First-principles data

HfIr6Ti in Fm-3m, cubic
functional: hybrid DFT (HSE06)
bulk modulus: 320 GPa

GeS4Sc2 in R-3m, rhombohedral
functional: MACE-MPA-0+D3(BJ) (machine-learned potential)
bulk modulus: 36 GPa

Al6CuRu in Cmmm, orthorhombic
functional: PET-OMAD-S (machine-learned potential)
bulk modulus: 99 GPa

La2O2Zn in I4/mmm, tetragonal
functional: SevenNet-l3i5 (machine-learned potential)
bulk modulus: 41 GPa